When gaseous Mo(CO)5(PMe3)⁻ (doublet, in loosely held pieces, anion of: pentacarbonyl(trimethylphosphine)molybdenum) is calculated with ωB97X-D3(BJ), the minimum Mo-C distance is 1.939 angstrom and the d(Mo–P) is 4.853 angstrom.